Computed values

Q: What does HSE06 give for a gadolinium atom occupying a bismuth lattice site in alpha-bismuth telluride?
A: The shortest Gd–Te bond length, q = 0 is 3.12 Å and the gadolinium displacement from the lattice site in the 0 charge state is 0.15 Å.

Task: estimate the HSE06 result for Gd on Mg's site in Mg3CdTe4 [P-43m] (an ordered alloy).
Answer: shortest Gd–Te bond length, q = +1 2.94 Å, gadolinium displacement from the lattice site in the +1 charge state 0.02 Å, shortest Gd–Te bond length, q = -1 2.96 Å and gadolinium displacement from the lattice site in the -1 charge state 0.34 Å

Task: estimate the DD-RSH-CAM result for a gadolinium atom occupying a zinc lattice site in zinc-blende ZnTe.
Answer: shortest Gd–Te bond length, q = +1 2.92 Å, gadolinium displacement from the lattice site in the +1 charge state 1.91 Å, shortest Gd–Zn bond length, q = 0 2.89 Å, gadolinium displacement from the lattice site in the 0 charge state 2.29 Å, shortest Gd–Zn bond length, q = -1 2.86 Å and gadolinium displacement from the lattice site in the -1 charge state 0.28 Å